At the HSE06+D3(BJ) level, trigonal Tl3Al3P3Sb2As in P31m, No. 157 (remark: doubtful: it includes the strain energy of another functional's geometry) shows an energy of mixing from TlAlPAs and TlAlPSb in the P3m1 structure of -2.143 meV/atom.
At the PBEsol level, trigonal Tl4Al4P4SbAs3 in P3m1, No. 156 shows an energy of mixing from TlAlPAs and TlAlPSb in the P3m1 structure of 5.147 meV/atom.